- AlCl3 adsorbed on the clean Ta(110) surface, coverage 0.81 per nm², reacted: split into Al (on Ta) and 3 × Cl (on Ta), 3 Al-Cl bonds opened: r²SCAN+rVV10 (remark: this method missed its lab check; counts from the monomer, though the vapour can be largely dimers) reaction energy for chemisorption from the gas, with reaction at the surface (negative = exothermic) -5.09 eV
- a-InZnO (In:Zn = 5:1), O atom (bonded to 3 In; to 4 In without the defect; 3.75 Å from the defect) at an O vacancy (charge +2; the missing O was bonded to 3 In and 1 Zn; nearest metals Zn at 2.5 Å, In at 2.6 Å, In at 2.7 Å, In at 2.7 Å and In at 3.0 Å): LAK on r²SCAN geometries (remark: such values missed their lab check; a learned potential made the glass) ¹⁷O QCC (C_Q) 4.06 MHz
- bare Cu(111) surface, HfCl4 adsorbed on a full inhibitor layer of 1,3-dimethylimidazol-2-ylidene (bound by IMe → C5H7N2* + ½ H2; 3.4 per nm²), less one molecule per cell,, 1.48 nm² supercell: optB88-vdW//r²SCAN+rVV10 (remark: not checked against measurements) energy change on adsorption of the intact molecule (negative if bound) -0.87 eV
- single W adatom on Si(100)-(2×1), with one NH2 and one H on each dimer, and every NH2 on the same side of the row, allowing chemical reaction with the surface: rev-vdW-DF2 (remark: the same calculation in r2SCAN+rVV10 missed its lab check; an atom lies within the surface; it reacts with the surface, and a lower structure may well be missing) binding energy relative to the free atom (positive = bound) 4.90 eV
- free pair of neutral magnesium and strontium atoms, lowest electronic state found, head-on collision, vs. center-of-mass energy: scalar-relativistic MP2 (remark: not checked against measurements) classical turning point at 1 eV 2.841 Å, classical turning point at 3 eV 2.376 Å, classical turning point at 100 eV 0.997 Å, classical turning point at 300 eV 0.717 Å, classical turning point at 1000 eV 0.4927 Å, classical turning point at 3000 eV 0.3207 Å
- α-cristobalite SiO2(101) slab with single (Q3) silanols at a coverage of 4.9 nm⁻², C atom (in C6H15HfO3; bonded to 3 H and C; one of 4 alike) of the adsorbed product of the step O-Hf(OiPr)3* + H2O → O-Hf(OH)(OiPr)2* + iPrOH (earlier: Hf(OiPr)4 monomer binds at O-H and loses OiPr as iPrOH), adsorption density 0.61 nm⁻²: PBEsol ΔSCF on r²SCAN+rVV10 geometries (remark: not checked against measurements; the product may have lower forms) core-level C 1s binding-energy shift (relative to C bonded to 3 H and C in gaseous Hf(OiPr)4) -0.17 eV
- W (Im-3m), F–vacancy complex, vacancy creation plus F insertion from a F2 gas reservoir, F–W coordination number 5: PBEsol on rescaled r²SCAN geometries (remark: not checked against measurements) heat of solution without zero-point correction 2.20 eV, solution energy E_sol with r²SCAN ZPE 2.20 eV
- wurtzite GaN, complex of a gallium vacancy defect and fluorine incorporated on the nitrogen sublattice, charge +1, spin 1, about Cs symmetry, nucleus: Ga with 4 N at 1.93 to 1.95 Å, 1.93 Å from the atom with the most spin, mean of 2 alike: HSE (remark: the ground state is unsure; the isotropic part lacks core polarization) ⁶⁹Ga isotropic hyperfine coupling -50.8 MHz, Ga-69 dipolar hyperfine constant A_dip (A∥ = A_iso + 2A_dip) 0.38 MHz
- Ru(0001), with a quarter layer of O in hcp hollows (2×2), C atom (bonded to 2 C, and to 2 Ru of the surface; one of 2 alike) of intact adsorbed 3-hexyne, coverage 0.99 per nm²: PBEsol ΔSCF on r²SCAN+rVV10 geometries (remark: its lab check passed, but had no case like this) C 1s core-electron binding energy (CEBE) from EF on a scale anchored to one measured line 283.80 eV
- gaseous Ru(OH), name: hydroxoruthenium: ωB97M-V//ωB97X-D3(BJ) proportion of Ru 4d character in the vertically ionised molecular orbital 90 %, r.m.s. radius of the orbital that loses an electron on vertical ionisation 1.2 Å
- SiCl3N(CH3)2(ads) → SiCl2N(CH3)2(ads) + Cl(ads) on NiSi(111) with mixed Ni/Si termination: r²SCAN+rVV10//rev-vdW-DF2 (remark: not checked against measurements) energy of reaction with all species adsorbed separately -1.89 eV
- Al2O3/Al0.25Ga0.75N(0001) interface, O atom (bonded to 3 Al at 1.82 to 1.91 Å; 5.2 Å from the defect's centre; 1.4 Å into the amorphous Al2O3 from the interface at the N face (000-1) of Al0.25Ga0.75N) at an O vacancy (charge +2; 2.9 Å into the amorphous Al2O3 from the interface at the N face (000-1) of Al0.25Ga0.75N) in a stack: PBEsol ΔSCF on HSE06 geometries (remark: atoms' shifts narrowly missed their lab check; one small model of the interface; the glass has partly ordered; includes a wider rearrangement of the stack; atoms move off their sites) O 1s binding energy shift relative to the average inside the defect-free amorphous Al2O3 1.45 eV, O 1s binding energy shift due to initial-state effects, relative to the line averaged over the interior of the amorphous Al2O3 before the defect is introduced 1.71 eV, total minus initial-state O 1s BE shift, both measured from the mean line inside the amorphous Al2O3 with the defect absent -0.26 eV
- α-BeO, phosphorus incorporated on the oxygen sublattice, charge state 0, 1 unpaired electron, defect density 1e20 cm⁻³, isotropic average: HSE06 (partly with r²SCAN force constants) + T-matrix and Boltzmann transport (remark: the same calculation in r2SCAN missed its lab check; leaves out scattering by the defect's spin or reorientation; the change in the bonds probably reaches beyond the atoms calculated; from a small supercell, whose images affect the defect strongly) lattice thermal conductivity reduction at 300 K 61 %, additional thermal resistivity at 300 K 4.1 m K/kW
- MoP (P-6m2): RPBE (remark: not checked against measurements) ballistic conductance per unit area across the (0001) plane 0.739 ×10¹⁵ S/m², ballistic conductance per unit area across the (10-10) plane 0.597 ×10¹⁵ S/m², ballistic conductance per unit area across the (11-20) plane 0.605 ×10¹⁵ S/m², ballistic conductance per unit area across the (10-11) plane 0.686 ×10¹⁵ S/m², orientation-averaged ballistic conductance per unit area 0.661 ×10¹⁵ S/m²
- AlMe2Cl adsorbed on fluorinated rutile TiO2(110), with 5.2 terminal F and 5.2 bridging F per nm², molecular adsorption, coverage 0.87 nm⁻²: RPBE-D3//r²SCAN+rVV10 (remark: not checked against measurements; its spin isn't that in which it was relaxed; the program warned about an electronic state; the gap nearly closes, so it's sensitive to the cell and method; depends on the slab's thickness; counts from the monomer, though the vapour can be largely dimers; the surface is metastable, as it has a lower form; at best metastable, as a reacted form is lower in r2SCAN+rVV10) E_ads (negative for stable adsorption) -1.05 eV
- N DB with two Si back bonds near the Si3N4/GaN interfaces on the polar faces, 5.5 Å into the amorphous Si3N4 from interface 1, the Ga face, (0001), of GaN against Si3N4, total charge 0, reaction: N• + H2 → N-H + H: HSE (remark: one path at one site in one model; an end point may not be fully relaxed; more than one step, with one saddle converged; the path dips below its end; not checked against measurements) energy of the transition state relative to the final state 1.16 eV